DFT results

* Fe2O9Sr3Zr (No. 123): PBEsol+DMFT maximum dynamically screened moment of a d shell in the paramagnetic state 3.782 μ_B, largest instantaneous d-electron local moment 3.938 μ_B
* AsBaMoO6 (No. 162): PBEsol+DMFT maximum dynamically screened moment of a d shell in the paramagnetic state 0.577 μ_B, largest instantaneous d-electron local moment 1.646 μ_B, mass enhancement m*/m 1.558
* Cu3RuTi2 (No. 65): PBEsol+DMFT maximum dynamically screened moment of a d shell in the paramagnetic state 0.239 μ_B, largest instantaneous d-electron local moment 1.641 μ_B, mass enhancement m*/m 1.183
* Se4Te2Ti3 (No. 156), at a pressure of 3 GPa: PBEsol+DMFT maximum dynamically screened moment of a d shell in the paramagnetic state 0.122 μ_B, largest instantaneous d-electron local moment 1.581 μ_B, mass enhancement m*/m 1.117
* Cs2I6LiV (No. 164): PBEsol+DMFT maximum dynamically screened moment of a d shell in the paramagnetic state 2.167 μ_B, largest instantaneous d-electron local moment 2.426 μ_B
* BaO6PbV2 (No. 123): PBEsol+DMFT maximum dynamically screened moment of a d shell in the paramagnetic state 0.439 μ_B, largest instantaneous d-electron local moment 1.592 μ_B, mass enhancement m*/m 1.673
* AgMnS2 (No. 160), in the AgMnSe2 lattice: PBEsol+DMFT maximum dynamically screened moment of a d shell in the paramagnetic state 3.947 μ_B, largest instantaneous d-electron local moment 4.074 μ_B
* BrFeLaNb2O7 (No. 123): PBEsol+DMFT maximum dynamically screened moment of a d shell in the paramagnetic state 3.812 μ_B, largest instantaneous d-electron local moment 3.842 μ_B
* cesium copper tribromide (No. 194): PBEsol+DMFT maximum dynamically screened moment of a d shell in the paramagnetic state 0.033 μ_B, largest instantaneous d-electron local moment 0.303 μ_B, mass enhancement m*/m 1.003
* CoIr3Mn4 (No. 139): PBEsol+DMFT maximum dynamically screened moment of a d shell in the paramagnetic state 3.411 μ_B, largest instantaneous d-electron local moment 3.611 μ_B
* Mo2RuNiSi2 (R3m): PBEsol+DMFT maximum dynamically screened moment of a d shell in the paramagnetic state 0.473 μ_B, largest instantaneous d-electron local moment 1.847 μ_B, mass enhancement m*/m 1.246
* BaO6SnV2 (No. 123): PBEsol+DMFT maximum dynamically screened moment of a d shell in the paramagnetic state 0.436 μ_B, largest instantaneous d-electron local moment 1.594 μ_B, mass enhancement m*/m 1.664
* Ge6NbV2 (No. 21), -2.25% isotropic strain within the (010) plane: PBEsol+DMFT maximum dynamically screened moment of a d shell in the paramagnetic state 0.285 μ_B, largest instantaneous d-electron local moment 1.894 μ_B, mass enhancement m*/m 1.225
* CuK2Na2PdS4 (No. 8): PBEsol+DMFT maximum dynamically screened moment of a d shell in the paramagnetic state 0.067 μ_B, largest instantaneous d-electron local moment 0.790 μ_B, mass enhancement m*/m 1.041
* Mn3Te8V (No. 166): PBEsol+DMFT maximum dynamically screened moment of a d shell in the paramagnetic state 3.125 μ_B, largest instantaneous d-electron local moment 3.352 μ_B
* Ti2Au3 (Cmcm): PBEsol+DMFT maximum dynamically screened moment of a d shell in the paramagnetic state 0.574 μ_B, largest instantaneous d-electron local moment 1.727 μ_B, mass enhancement m*/m 1.609
* AsBOV (No. 129): PBEsol+DMFT maximum dynamically screened moment of a d shell in the paramagnetic state 2.570 μ_B, largest instantaneous d-electron local moment 2.747 μ_B
* AlCo2Cu (No. 123): PBEsol+DMFT maximum dynamically screened moment of a d shell in the paramagnetic state 0.405 μ_B, largest instantaneous d-electron local moment 1.417 μ_B, mass enhancement m*/m 1.715
* Cr4Co2CAs (P-3m1), on the lattice of Cr4Zn2CAs: PBEsol+DMFT maximum dynamically screened moment of a d shell in the paramagnetic state 1.742 μ_B, largest instantaneous d-electron local moment 2.721 μ_B, mass enhancement m*/m 2.234
* CrN5Nb3Ti (No. 44): PBEsol+DMFT maximum dynamically screened moment of a d shell in the paramagnetic state 2.340 μ_B, largest instantaneous d-electron local moment 2.772 μ_B
* barium iron niobate (No. 123), 67% unlike-species pairs, P4/mmm ordering: PBEsol+DMFT maximum dynamically screened moment of a d shell in the paramagnetic state 4.698 μ_B, largest instantaneous d-electron local moment 4.726 μ_B
* Fe7Ta (No. 225), in the TaPd7 lattice: PBEsol+DMFT maximum dynamically screened moment of a d shell in the paramagnetic state 2.556 μ_B, largest instantaneous d-electron local moment 2.801 μ_B
* Cu5FeV2 (No. 115): PBEsol+DMFT maximum dynamically screened moment of a d shell in the paramagnetic state 1.077 μ_B, largest instantaneous d-electron local moment 2.091 μ_B, mass enhancement m*/m 1.982
* CoHf4Ru3 (No. 47), -0.5% isotropic strain within the (001) plane: PBEsol+DMFT maximum dynamically screened moment of a d shell in the paramagnetic state 0.559 μ_B, largest instantaneous d-electron local moment 1.508 μ_B, mass enhancement m*/m 1.511